Computed values

Calculations on C on O's site next to Ti on Ga's site in β-Ga2O3 (C2/m) (in its lowest form at each charge) with DFT (r2SCAN) (remark: not checked against measurements) yield a lowest principal value of the force dipole tensor at defect charge q = +1, Fermi level at the top of the valence band (positive when it dilates the crystal) of -3.9 eV, an intermediate principal component of the defect elastic dipole in charge state +1, Fermi energy at the valence-band maximum, positive for a defect that expands the host of 9.1 eV and a P1 in the +1 charge state for EF = Ev (elastic dipole principal values ordered P1 ≥ P2 ≥ P3, positive for dilatation of the crystal) of 11.3 eV.

Calculations on the nitrogen-vacancy pair (N(P)–V(P)) in zinc-blende gallium(III) phosphide (lowest-energy configuration for each charge state) with DD-r²SCAN (remark: not checked against measurements) yield a lowest principal value of the force dipole tensor at defect charge q = +1, Fermi level at the top of the valence band (positive when it dilates the crystal) of -22.6 eV, an intermediate principal component of the defect elastic dipole in charge state +1, Fermi energy at the valence-band maximum, positive for a defect that expands the host of -14.8 eV and a P1 in the +1 charge state for EF = Ev (elastic dipole principal values ordered P1 ≥ P2 ≥ P3, positive for dilatation of the crystal) of -9.0 eV.

With hybrid DFT (HSE06), we obtain for interstitial calcium in 4H-silicon carbide (P63mc) (most stable configuration on the diffusion path) (remark: a rival form or path lies close; not checked against measurements) a lowest principal value of the force dipole tensor at defect charge q = +2, Fermi level at the top of the valence band (positive when it dilates the crystal) of 18.4 eV, an intermediate principal component of the defect elastic dipole in charge state +2, Fermi energy at the valence-band maximum, positive for a defect that expands the host of 32.4 eV and a P1 in the +2 charge state for EF = Ev (elastic dipole principal values ordered P1 ≥ P2 ≥ P3, positive for dilatation of the crystal) of 32.4 eV.

Calculations on the silicon-vacancy pair (Si(Ga)–V(Ga)) in hexagonal gallium(III) nitride (most stable configuration on the diffusion path) with hybrid DFT (HSE06) (remark: a rival form or path lies close; not checked against measurements) yield a lowest principal value of the force dipole tensor at defect charge q = -2, Fermi level at the top of the valence band (positive when it dilates the crystal) of -4.6 eV, an intermediate principal component of the defect elastic dipole in charge state -2, Fermi energy at the valence-band maximum, positive for a defect that expands the host of -4.2 eV and a P1 in the -2 charge state for EF = Ev (elastic dipole principal values ordered P1 ≥ P2 ≥ P3, positive for dilatation of the crystal) of 0.8 eV.

Calculations on the carbon-hydrogen pair (C(As)–H(i)) in cubic boron arsenide (F-43m) (lowest-energy configuration for each charge state) with DD-r²SCAN (remark: not checked against measurements) yield a lowest principal value of the force dipole tensor at defect charge q = -1, Fermi level at the top of the valence band (positive when it dilates the crystal) of -13.8 eV, an intermediate principal component of the defect elastic dipole in charge state -1, Fermi energy at the valence-band maximum, positive for a defect that expands the host of -13.8 eV and a P1 in the -1 charge state for EF = Ev (elastic dipole principal values ordered P1 ≥ P2 ≥ P3, positive for dilatation of the crystal) of 8.7 eV.

Calculations on the fluorine-hydrogen pair (F(O)–H(i)) in α-quartz silicon dioxide (P3221) (lowest-energy configuration for each charge state) with hybrid DFT (HSE06) (remark: the pair may not be bound; not checked against measurements) yield a lowest principal value of the force dipole tensor at defect charge q = +2, Fermi level at the top of the valence band (positive when it dilates the crystal) of -4.5 eV, an intermediate principal component of the defect elastic dipole in charge state +2, Fermi energy at the valence-band maximum, positive for a defect that expands the host of -4.1 eV and a P1 in the +2 charge state for EF = Ev (elastic dipole principal values ordered P1 ≥ P2 ≥ P3, positive for dilatation of the crystal) of 2.4 eV.

With DD-r²SCAN, we obtain for a cobalt atom occupying a lanthanum lattice site in A-lanthanum(III) oxide (lowest-energy configuration for each charge state) (remark: the supercell may bias an open shell's anisotropy; not checked against measurements) a lowest principal value of the force dipole tensor at defect charge q = 0 (positive when it dilates the crystal) of -9.3 eV, an intermediate eigenvalue of the elastic dipole tensor in charge state 0 (positive for lattice expansion) of -8.4 eV and a largest principal value of the elastic dipole tensor in charge state 0 (positive for lattice expansion) of 0.9 eV.

Calculations on interstitial palladium in β-silicon nitride (most stable configuration on the diffusion path) with DFT (r2SCAN) (remark: not checked against measurements) yield a lowest principal value of the force dipole tensor at defect charge q = 0 (positive when it dilates the crystal) of 4.6 eV, an intermediate eigenvalue of the elastic dipole tensor in charge state 0 (positive for lattice expansion) of 4.6 eV and a largest principal value of the elastic dipole tensor in charge state 0 (positive for lattice expansion) of 5.7 eV.

With DFT (r2SCAN), we obtain for the hydrogen-hydrogen pair (H(i)–H(i)) in cubic scandium(III) oxide (Ia-3) (lowest-energy configuration for each charge state) (remark: not checked against measurements) a lowest principal value of the force dipole tensor at defect charge q = 0 (positive when it dilates the crystal) of 3.1 eV, an intermediate eigenvalue of the elastic dipole tensor in charge state 0 (positive for lattice expansion) of 5.3 eV and a largest principal value of the elastic dipole tensor in charge state 0 (positive for lattice expansion) of 6.2 eV.

Calculations on interstitial Al in HfZrO4 (Pc) (an ordered alloy, in the lowest form on its migration path) with hybrid DFT (HSE06) (remark: a rival form or path lies close; not checked against measurements) yield a lowest principal value of the force dipole tensor at defect charge q = +3, Fermi level at the top of the valence band (positive when it dilates the crystal) of 11.0 eV, an intermediate principal component of the defect elastic dipole in charge state +3, Fermi energy at the valence-band maximum, positive for a defect that expands the host of 17.6 eV and a P1 in the +3 charge state for EF = Ev (elastic dipole principal values ordered P1 ≥ P2 ≥ P3, positive for dilatation of the crystal) of 39.8 eV.

With DFT (r2SCAN), we obtain for the chlorine-hydrogen pair (Cl(O)–H(i)) in alpha-aluminium oxide (lowest-energy configuration for each charge state) (remark: not checked against measurements) a lowest principal value of the force dipole tensor at defect charge q = 0 (positive when it dilates the crystal) of 15.4 eV, an intermediate eigenvalue of the elastic dipole tensor in charge state 0 (positive for lattice expansion) of 28.7 eV and a largest principal value of the elastic dipole tensor in charge state 0 (positive for lattice expansion) of 35.9 eV.

Calculations on the arsenic–vacancy pair (E center) (As(Si)–V(Si)) in diamond cubic silicon (lowest-energy configuration for each charge state) with HSEsol yield a lowest principal value of the force dipole tensor at defect charge q = +1, Fermi level at the top of the valence band (positive when it dilates the crystal) of -19.6 eV, an intermediate principal component of the defect elastic dipole in charge state +1, Fermi energy at the valence-band maximum, positive for a defect that expands the host of -8.7 eV and a P1 in the +1 charge state for EF = Ev (elastic dipole principal values ordered P1 ≥ P2 ≥ P3, positive for dilatation of the crystal) of 2.8 eV.

With hybrid DFT (HSE06), we obtain for Ga on Zn's site next to N on O's site in InGaZnO4 (P2/m) (with its cations ordered, in its lowest form at each charge) (remark: the supercell may bias an open shell's anisotropy; not checked against measurements) a lowest principal value of the force dipole tensor at defect charge q = +1, Fermi level at the top of the valence band (positive when it dilates the crystal) of -1.2 eV, an intermediate principal component of the defect elastic dipole in charge state +1, Fermi energy at the valence-band maximum, positive for a defect that expands the host of -0.4 eV and a P1 in the +1 charge state for EF = Ev (elastic dipole principal values ordered P1 ≥ P2 ≥ P3, positive for dilatation of the crystal) of 6.6 eV.

Calculations on a tungsten atom occupying a tin lattice site in tetragonal rutile stannic oxide (lowest-energy configuration for each charge state) with hybrid DFT (HSE06) (remark: the supercell may bias an open shell's anisotropy; not checked against measurements) yield a lowest principal value of the force dipole tensor at defect charge q = +1, Fermi level at the top of the valence band (positive when it dilates the crystal) of -6.5 eV, an intermediate principal component of the defect elastic dipole in charge state +1, Fermi energy at the valence-band maximum, positive for a defect that expands the host of -4.5 eV and a P1 in the +1 charge state for EF = Ev (elastic dipole principal values ordered P1 ≥ P2 ≥ P3, positive for dilatation of the crystal) of -2.4 eV.

With DFT (r2SCAN), we obtain for a chromium atom occupying a magnesium lattice site in periclase (magnesia) (lowest-energy configuration for each charge state) (remark: the supercell may bias an open shell's anisotropy; not checked against measurements) a lowest principal value of the force dipole tensor at defect charge q = +2, Fermi level at the top of the valence band (positive when it dilates the crystal) of 1.0 eV, an intermediate principal component of the defect elastic dipole in charge state +2, Fermi energy at the valence-band maximum, positive for a defect that expands the host of 1.0 eV and a P1 in the +2 charge state for EF = Ev (elastic dipole principal values ordered P1 ≥ P2 ≥ P3, positive for dilatation of the crystal) of 1.6 eV.

With DD-r²SCAN, we obtain for a vacancy of N next to interstitial H in BN (F-43m) (in its lowest form at each charge) (remark: not checked against measurements) a lowest principal value of the force dipole tensor at defect charge q = +1, Fermi level at the top of the valence band (positive when it dilates the crystal) of 1.6 eV, an intermediate principal component of the defect elastic dipole in charge state +1, Fermi energy at the valence-band maximum, positive for a defect that expands the host of 1.6 eV and a P1 in the +1 charge state for EF = Ev (elastic dipole principal values ordered P1 ≥ P2 ≥ P3, positive for dilatation of the crystal) of 13.6 eV.

With DFT (PBEsol), we obtain for B on Si's site next to a vacancy of Si in fluorite-type CoSi2 (Fm-3m) (in the lowest form on its migration path) (remark: a rival form or path lies close; not checked against measurements) a lowest eigenvalue of the elastic dipole tensor (positive for lattice expansion) of -24.6 eV, a P2, elastic dipole tensor eigenvalue with P1 ≤ P2 ≤ P3 (positive for expansion) of -16.2 eV and an elastic dipole tensor, max. principal value (> 0 for expansion) of -6.9 eV.

Calculations on a magnesium atom occupying a titanium lattice site in anatase (titania) (lowest-energy configuration for each charge state) with hybrid DFT (HSE06) (remark: not checked against measurements) yield a lowest principal value of the force dipole tensor at defect charge q = -2, Fermi level at the top of the valence band (positive when it dilates the crystal) of 1.7 eV, an intermediate principal component of the defect elastic dipole in charge state -2, Fermi energy at the valence-band maximum, positive for a defect that expands the host of 9.1 eV and a P1 in the -2 charge state for EF = Ev (elastic dipole principal values ordered P1 ≥ P2 ≥ P3, positive for dilatation of the crystal) of 9.1 eV.

Calculations on interstitial carbon in alpha-germanium (lowest-energy configuration for each charge state) with DFT (r2SCAN) (remark: the spin is unsure) yield a lowest principal value of the force dipole tensor at defect charge q = 0 (positive when it dilates the crystal) of -2.3 eV, an intermediate eigenvalue of the elastic dipole tensor in charge state 0 (positive for lattice expansion) of 5.6 eV and a largest principal value of the elastic dipole tensor in charge state 0 (positive for lattice expansion) of 15.1 eV.

Calculations on O on As's site next to interstitial H in zinc-blende AlAs (F-43m) (in its lowest form at each charge) with DFT (r2SCAN) (remark: not checked against measurements) yield a lowest principal value of the force dipole tensor at defect charge q = +2, Fermi level at the top of the valence band (positive when it dilates the crystal) of -4.4 eV, an intermediate principal component of the defect elastic dipole in charge state +2, Fermi energy at the valence-band maximum, positive for a defect that expands the host of 4.0 eV and a P1 in the +2 charge state for EF = Ev (elastic dipole principal values ordered P1 ≥ P2 ≥ P3, positive for dilatation of the crystal) of 5.3 eV.

With RPBE, we obtain for interstitial C in W (Im-3m) (in the lowest form on its migration path) (remark: the same calculation in PBEsol missed its lab check) a lowest eigenvalue of the elastic dipole tensor (positive for lattice expansion) of 9.1 eV, a P2, elastic dipole tensor eigenvalue with P1 ≤ P2 ≤ P3 (positive for expansion) of 9.1 eV and an elastic dipole tensor, max. principal value (> 0 for expansion) of 28.0 eV.

With DFT (r2SCAN), we obtain for the arsenic-nitrogen pair (As(C)–N(C)) in carbon (C) (Fd-3m) (lowest-energy configuration for each charge state) (remark: the pair may not be bound) a lowest principal value of the force dipole tensor at defect charge q = +2, Fermi level at the top of the valence band (positive when it dilates the crystal) of 28.9 eV, an intermediate principal component of the defect elastic dipole in charge state +2, Fermi energy at the valence-band maximum, positive for a defect that expands the host of 32.2 eV and a P1 in the +2 charge state for EF = Ev (elastic dipole principal values ordered P1 ≥ P2 ≥ P3, positive for dilatation of the crystal) of 32.2 eV.

With DD-r²SCAN, we obtain for an oxygen divacancy (V(O)–V(O)) in monoclinic hafnium dioxide (P21/c) (lowest-energy configuration for each charge state) (remark: not checked against measurements) a lowest principal value of the force dipole tensor at defect charge q = 0 (positive when it dilates the crystal) of -4.7 eV, an intermediate eigenvalue of the elastic dipole tensor in charge state 0 (positive for lattice expansion) of -1.9 eV and a largest principal value of the elastic dipole tensor in charge state 0 (positive for lattice expansion) of -1.1 eV.

With hybrid DFT (HSE06), we obtain for a rhenium atom occupying an aluminum lattice site in wurtzite aluminum nitride (lowest-energy configuration for each charge state) (remark: not checked against measurements) a lowest principal value of the force dipole tensor at defect charge q = +1, Fermi level at the top of the valence band (positive when it dilates the crystal) of 4.1 eV, an intermediate principal component of the defect elastic dipole in charge state +1, Fermi energy at the valence-band maximum, positive for a defect that expands the host of 5.6 eV and a P1 in the +1 charge state for EF = Ev (elastic dipole principal values ordered P1 ≥ P2 ≥ P3, positive for dilatation of the crystal) of 6.0 eV.

Calculations on a chromium atom occupying a copper lattice site in θ-copper dialuminide with DFT (PBEsol) (remark: not checked against measurements) yield a lowest eigenvalue of the elastic dipole tensor (positive for lattice expansion) of -0.1 eV, a P2, elastic dipole tensor eigenvalue with P1 ≤ P2 ≤ P3 (positive for expansion) of 2.2 eV and an elastic dipole tensor, max. principal value (> 0 for expansion) of 2.2 eV.

With DFT (r2SCAN), we obtain for Sc on Al's site in L12 Al3Sc (Pm-3m) (remark: not checked against measurements) a lowest eigenvalue of the elastic dipole tensor (positive for lattice expansion) of 6.6 eV, a P2, elastic dipole tensor eigenvalue with P1 ≤ P2 ≤ P3 (positive for expansion) of 6.6 eV and an elastic dipole tensor, max. principal value (> 0 for expansion) of 7.3 eV.

With DFT (r2SCAN), we obtain for interstitial hydrogen in MnP-type nickel monosilicide (most stable configuration on the diffusion path) (remark: not checked against measurements) a lowest eigenvalue of the elastic dipole tensor (positive for lattice expansion) of 1.9 eV, a P2, elastic dipole tensor eigenvalue with P1 ≤ P2 ≤ P3 (positive for expansion) of 4.3 eV and an elastic dipole tensor, max. principal value (> 0 for expansion) of 4.8 eV.

With DFT (PBEsol), we obtain for substitutional magnesium in hcp ruthenium metal (remark: this method missed its lab check) a lowest eigenvalue of the elastic dipole tensor (positive for lattice expansion) of 3.8 eV, a P2, elastic dipole tensor eigenvalue with P1 ≤ P2 ≤ P3 (positive for expansion) of 3.8 eV and an elastic dipole tensor, max. principal value (> 0 for expansion) of 8.2 eV.